crystal; symmetry; system; method; remark; result
ordered Al0.5Ga0.5Te; -; lead-for-gallium substitution in a sheet, 20% Pb substitution; HSE06@PBE; -; "computed widest gap near the Fermi level 0.713 eV; computed gap between filled and empty levels 0.600 eV; net spin moment of the cell 1 μB; largest spin moment on one atom 0.082 μB"
Zn2SSe; P-4m2; neutral Zn vacancy, under -0.8% of biaxial strain in the (001) plane, 32-atom cell; PBEsol+D3(BJ); doubtful: the moment doesn't fit the electron count, so bands are partly filled on this k-mesh; "computed widest gap near the Fermi level 1.555 eV; computed gap between filled and empty levels 0.000 eV"